| compound | case | functional | result |
|---|---|---|---|
| second transition state in the aqueous cleavage of the Si-F bond of Si(OH)2F-F by OH⁻ | 3 further explicit waters, etchant at 1 mol/L, associative path; at this point: Si-F breaks | B3LYP-D4/C-PCM | Si–F_LG distance (LG: leaving group) 2.188 Å; unsigned wavenumber of the imaginary mode 178 1/cm |
| the transition state of the gas-phase ligand exchange SiF4 + SiH3N(CH3)2 → SiF3N(CH3)2 + SiH3F | singlet path | ωB97X-D3(BJ) | r_Si–F (forming bond) 1.79 Å; Mayer bond order between the bond-forming Si and F atoms 0.66 |
| second transition state in the aqueous cleavage of the Si-F bond of Si(OSiH3)3-F (a cluster model of fluorinated SiO2) by NH3 | 3 further explicit waters, etchant at 1 mol/L, associative path; at this point: Si-F breaks | B3LYP-D4/C-PCM | Si–F_LG distance (LG: leaving group) 2.360 Å; unsigned wavenumber of the imaginary mode 120 1/cm |
| gaseous SiFCl | name: chlorofluorosilylene | ωB97X-D3(BJ) | interatomic distance d(Si-F) 1.607 Å; interatomic distance d(Si-Cl) 2.074 Å; θ(Cl–Si–F) 100 degrees |
| gas-phase AlF3···SiH2Cl2 adduct formed prior to ligand exchange to AlHF2 and SiHCl2F | singlet | ωB97X-D3(BJ) | separation of the silicon and fluorine atoms between which the reaction forms a bond 2.66 Å; bond order (Mayer) of the Si–F bond formed on going from reactants to products 0.08 |
| first transition state in the aqueous cleavage of the Si-F bond of SiF3-F by H3PO4 | 3 further explicit waters, etchant at 1 mol/L, associative path; at this point: Si-O forms and H transfer | B3LYP-D4/C-PCM | Si–F_LG distance (LG: leaving group) 1.586 Å; unsigned wavenumber of the imaginary mode 91 1/cm; length of the partially formed Si-O bond 2.214 Å; ∠(incoming group···central atom–leaving group) 82 degrees |
| gaseous SiF4 | - | PBE0-D3(BJ) | silicon-fluorine bond length 1.56 Å |
| gas-phase TS for protolytic formation of SiF3OCH3 from SiF4 and CH3OH with release of HF | singlet path | ωB97X-D3(BJ) | r(Si–F) for the bond being broken 1.92 Å; Si-F Mayer bond order (breaking bond) 0.61; r(H–O) for the bond being broken 1.18 Å; H-O Mayer bond order (breaking bond) 0.48; r_Si–O (forming bond) 1.73 Å; Mayer bond order between the bond-forming Si and O atoms 0.88 |
| the transition state of the gas-phase ligand exchange MoO2F2 + SiH3N(CH3)2 → MoO2(N(CH3)2)F + SiH3F | singlet path | ωB97X-D3(BJ) | r_Si–F (forming bond) 1.78 Å; Mayer bond order between the bond-forming Si and F atoms 0.63 |
| [WF6···cyclo-(OSiH2OSiH2)]‡ transition state on the gas-phase pathway to W(OSiH2OSiH2F)F5 | singlet path; second reactant: a molecular model of a siloxane ring of two Si; surface modeled: silica | ωB97X-D3(BJ) | r_Si–F (forming bond) 1.81 Å; Mayer bond order between the bond-forming Si and F atoms 0.61 |
| the reactant complex of the gas-phase reaction MoOF4 + cyclo[OSiH2OSiH2] → MoO(OSiH2OSiH2F)F3 | singlet; second reactant: a molecular model of a siloxane ring of two Si; surface modeled: silica | ωB97X-D3(BJ) | separation of the silicon and fluorine atoms between which the reaction forms a bond 2.90 Å; bond order (Mayer) of the Si–F bond formed on going from reactants to products 0.03 |
| gaseous SiF2(NH2)⁺ | singlet, cation of: amidodifluorosilicon | ωB97X-D3(BJ) | distance between the central Si atom and a coordinating F atom 1.535 Å; interatomic distance d(Si-N) 1.619 Å; angle between two Si–F bonds 117 degrees; minimum bond angle θ(F–Si–N) 121 degrees; widest F–Si–N angle 122 degrees |
| product complex of the gas-phase reaction HF + Si(OH)3(Si(OH)3) → SiH(OH)3 + SiF(OH)3 | singlet; second reactant: a molecular model of an oxygen vacancy, which is an Si-Si bond; surface modeled: silica | ωB97X-D3(BJ) | separation of the silicon and fluorine atoms between which the reaction forms a bond 1.59 Å; bond order (Mayer) of the Si–F bond formed on going from reactants to products 1.14 |
| transition state for the gas-phase ligand-exchange reaction MoF6 + SiH(CH3)3 → MoHF5 + SiF(CH3)3 | singlet path | ωB97X-D3(BJ) | r_Si–F (forming bond) 2.10 Å; Mayer bond order between the bond-forming Si and F atoms 0.31 |
| the second intermediate in the aqueous cleavage of the Si-F bond of SiF3-F by NH3 | 3 further explicit waters, etchant at 1 mol/L, associative path; at this point: adduct | B3LYP-D4/C-PCM | Si–F_LG distance (LG: leaving group) 1.662 Å; new-bond length d(Si–O) 1.805 Å; angle between the newly formed bond and the leaving-group bond 177 degrees |
| transition state for the gas-phase ligand-exchange reaction SiF4 + Al(CH3)2Cl → SiClF3 + Al(CH3)2F | singlet path, step 1 of 2 | ωB97X-D3(BJ) | scissile Si–F bond distance 1.76 Å; Si-F MBO (bond broken on reaction) 0.71; scissile Al–Cl bond distance 2.29 Å; Al-Cl MBO (bond broken on reaction) 0.63; separation of the silicon and chlorine atoms between which the reaction forms a bond 2.31 Å; bond order (Mayer) of the Si–Cl bond formed on going from reactants to products 0.70 |